Computed values

We ran RPBE//rev-vdW-DF2 on adsorbed N2H4 on Mo(321) with preadsorbed I at 5.4 atoms/nm² (simulation cell of 1.11 nm² in the surface plane) (remark: the same calculation in rev-vdW-DF2 missed its lab check on clean surfaces) and found that its adsorption energy (negative if bound) is -0.28 eV and its change in adsorption energy from the clean surface (positive if weaker) is 0.86 eV.
When Ru(acac)2(CO)2 adsorbed on Ru(10-15) precovered with 5.9 Si per nm² (1.69 nm² cell, acac: acetylacetonate) is calculated with optB88-vdW//rev-vdW-DF2 (remark: the same calculation in rev-vdW-DF2 missed its lab check on clean surfaces), the adsorption energy (negative if bound) is -1.96 eV.